DFT results

Calculations on Co$_2$Al$_5$ (P6$_3$/mmc) (+0.8% biaxial strain in the (0001) plane) with PBEsol yield a N(E) within ~0.4 eV of E$_F$ of 0.283 states/eV per atom, a strain energy of 1.529 meV atom⁻¹ and a mean in-plane stress σ$_∥$ (positive = tensile) of 2.334 GPa.
With r2SCAN+rVV10, we obtain for Co$_3$Au$_2$Ag$_3$Sn$_4$ (P2/m) a N(E) within ~0.4 eV of E$_F$ of 0.424 states/eV per atom, a spin polarization near E$_F$ of -22.67 % and a highest spin magnetic moment among all atomic sites of 1.542 Bohr magnetons.
Calculations on Ta$_3$NbS$_4$Se$_4$ (P3m1) with optB88-vdW (remark: doubtful) yield a N(E) within ~0.4 eV of E$_F$ of 0.667 states/eV per atom.
With r2SCAN, we obtain for ZrPt$_6$Si$_6$ (P6/mmm) a N(E) within ~0.4 eV of E$_F$ of 0.457 states/eV per atom.
Calculations on WHf$_3$O$_8$ (P2/m) with WC yield a N(E) within ~0.4 eV of E$_F$ of 0.414 states/eV per atom.
Calculations on Nb$_4$TaVC$_2$N$_4$ (Cm) (+2% uniaxial strain along [100]) with PBEsol yield a N(E) within ~0.4 eV of E$_F$ of 0.479 states/eV per atom, a strain energy of 5.654 meV atom⁻¹ and a σ$_{uniaxial}$ (tensile > 0) of 8.660 GPa.
With PBE+D2, we obtain for ordered Mo$_5$Ge$_{1.5}$Si$_{1.5}$ (Fmm2) a N(E) within ~0.4 eV of E$_F$ of 0.693 states/eV per atom.
Calculations on HfNb5Ti4Si6 (Amm2) with r2SCAN yield a N(E) within ~0.4 eV of E$_F$ of 0.675 states/eV per atom.